Computed values

| Formula | Space group | Case | Method | Remark | Result |
|---|---|---|---|---|---|
| first-order saddle point on the gas-phase ligand-exchange pathway from SiHCl<sub>3</sub> + In(CH<sub>3</sub>)<sub>3</sub> to SiHCl<sub>2</sub>CH<sub>3</sub> + In(CH<sub>3</sub>)<sub>2</sub>Cl | - | singlet-state reaction | ωB97X-D3(BJ) | - | Si-Cl distance (breaking bond) 2.14 Å; order of the breaking silicon-chlorine bond from Mayer analysis 0.90; In-C distance (breaking bond) 2.33 Å; order of the breaking indium-carbon bond from Mayer analysis 0.51; bond-forming Si···C distance 2.27 Å; Mayer bond order of the forming Si-C bond 0.60 |
| bare InP(110) | - | surface In atom (bonded to 3 P, and to N of the adsorbate; 0.4 Å below the adsorbate-free surface's top heavy atom; one of 2 alike) beside intact adsorbed Hf(NMe2)4, coverage 0.68 per nm² | r²SCAN on r²SCAN+rVV10 geometries | - | Q<sub>Bader</sub> of In (ground state) 0.99 e; In Bader charge (core-hole state, incl. hole charge) 1.15 e; spread of the In 3d5/2 initial-state shifts across like atoms (highest minus lowest) 0.06 eV |
| the reaction H2O* → OH* + H* on Mo(110) precovered with 6.2 I per nm² | - | 1.12 nm² cell | rev-vdW-DF2 | not checked against measurements | surface reaction energy ΔE, each adsorbate in its own cell -1.11 eV |
| hafnium zirconium oxide (HfZrO<sub>4</sub>) | Pc, No. 7 | C dopant on an O site paired with a Si dopant on a Hf site, polar orthorhombic phase, Hf and Zr in alternate (001) planes, charge -1, spin 1/2, on the O site with 2 Hf and 2 Zr at a mean 2.19 Å, about C1 symmetry, nucleus: C with 1 Si at 1.87 Å, 2 Zr at 2.33 to 2.44 Å and 1 Hf at 2.35 Å, part of the defect and with the most spin | r²SCAN on HSE06 geometries | this charge is never the stable one | atomic spin population (Voronoi partitioning) 0.699 electrons |
| a-In-Zn-O (cation ratio In:Zn = 1:1) | - | O atom (bonded to 2 In and 1 Zn at 1.85 to 2.08 Å), pristine, quenched model 5 | r2SCAN | such values missed their lab check; a learned potential made the glass | ¹⁷O NMR quadrupolar coupling parameter C_Q 3.45 MHz; asymmetry parameter of the nuclear quadrupole interaction 0.75 |
| a-Ga-Zn-O (cation ratio Ga:Zn = 5:1) | - | O atom (bonded to 2 Ga and 1 Zn at 1.83 to 2.05 Å) (the higher in coupling of 2 such), pristine, quenched model 4 | r2SCAN | such values missed their lab check; a learned potential made the glass | ¹⁷O NMR quadrupolar coupling parameter C_Q 5.21 MHz; asymmetry parameter of the nuclear quadrupole interaction 0.60 |
| cassiterite (SnO<sub>2</sub>) | - | Mo dopant on a Sn site, total magnetization (μB): 0 for q = +2, 1 for q = +1 | r2SCAN | such energies were too low in their lab check | vertical luminescence energy for conduction-band electron capture, initial defect charge +2 0.40 eV; vertical excitation energy from the VBM to the defect level, initial charge state +2 1.38 eV |
| a-Ga-Zn-O (cation ratio Ga:Zn = 1:2) | - | Zn atom (bonded to 4 O at 1.92 to 2.08 Å), pristine, quenched model 3 | HSE06 on r²SCAN geometries | such values missed their lab check; a learned potential made the glass | QCC C_Q for Zn-67 20.4 MHz |